First-principles data

## Ba2SrCu3As3 (space group R32), +1% axial strain in the [11-20] direction
HSE results
remark: doubtful
calculated smallest direct gap: 0.620 eV

## ZnInAsTe (space group R3m)
HSE results
calculated smallest direct gap: 0.965 eV

## Li9BiSb2 (space group Immm), -0.75% biaxial strain in the (001) plane
r²SCAN results
calculated smallest direct gap: 1.054 eV

## C6H16Al2Cl4N2 (space group P-1), +1% axial strain in the [010] direction
HISS results
calculated smallest direct gap: 7.956 eV

## Cd2Zn3Se5 (space group I-4m2)
evGW@r2SCAN results
calculated smallest direct gap: 2.054 eV

## Li3AgLu4Te8 (space group P-3m1)
GGA-PBEsol results
calculated smallest direct gap: 0.621 eV

## TeOCl4 (space group I4/m), fixed WOCl4 cell
DD-RSH-CAM results
calculated smallest direct gap: 2.973 eV

## CsVCl6 (space group F-43m)
HSE results
calculated smallest direct gap: 2.165 eV
shear modulus (Hill average): 1.26 GPa
Young's modulus (Hill average): 3.45 GPa
elastic constant C11: 5.66 GPa
elastic constant C12: 4.03 GPa
elastic constant C44: 1.68 GPa

## C4H5N3O2 (space group P1), under 2 GPa
LDA results
calculated smallest direct gap: 2.023 eV

## Cd2Hg2Se3Te (space group P3m1)
HSE results
calculated smallest direct gap: 0.202 eV

## Sr2NiF6 (space group Cmce)
GW (G0W0@r2SCAN) results
remark: doubtful
calculated smallest direct gap: 4.299 eV

## Pb5Se4Te (space group I4/mmm)
GGA-PBEsol results
remark: doubtful: the gap is so narrow that the bands may be crossed or inverted
calculated smallest direct gap: 0.135 eV

## Cu2GaAlO4 (space group P-3m1)
GGA-PBEsol results
calculated smallest direct gap: 2.115 eV

## orthorhombic Bi2Se3 (space group Pnma), shear strain of +0.75% between the [010] and [001] directions
SG4 results
calculated smallest direct gap: 0.935 eV
observed: unstrained Bi2Se3 (R-3m): band gap = 0.3 eV (298 K)

## kesterite Cu2ZnSnSe4, shear strain of +4.5% between the [100] and [001] directions
HSE results
calculated smallest direct gap: 0.702 eV
observed: unstrained Cu2ZnSnSe4 (kesterite, I-4): band gap = 1.0 eV (approximate value)

## W3S2Se2Te2 (space group P3m1)
GW (G0W0@HSE06) results
remark: doubtful: the step to a band edge, which was taken from another method's bands, may not hold here
calculated smallest direct gap: 2.133 eV

## NaSrRhF6 (space group P312)
HSE results
calculated smallest direct gap: 4.694 eV

## W2S3Se (space group R3m)
GFN1-xTB (tight binding) results
remark: doubtful: it relaxed to a cell whose proportions differ from the given one's by over 8%
calculated smallest direct gap: 0.989 eV

## Sr2CdAsSb (space group Cmc21)
HSE results
calculated smallest direct gap: 1.045 eV

## CaGaNO (space group Pca21)
HSE results
calculated smallest direct gap: 3.051 eV
median energy of the optical transitions: 8.876 eV

## Cu2HgSiS3Se (space group Cm)
M11 results
calculated smallest direct gap: 5.826 eV

## AuCl3 (space group P21/c), -1.5% axial strain in the [100] direction
evGW0@r2SCAN results
calculated smallest direct gap: 4.086 eV

## GaAl3P3Sb (space group R3m)
HSE results
calculated smallest direct gap: 1.212 eV
hole mass (harmonic mean over directions): 0.269 m_e
shear modulus (Hill average): 46.09 GPa
Young's modulus (Hill average): 115.7 GPa
elastic constant C11: 147.2 GPa
elastic constant C12: 47.75 GPa

## KRbCd2Rh2Cl12 (space group C2)
HSE results
calculated smallest direct gap: 3.655 eV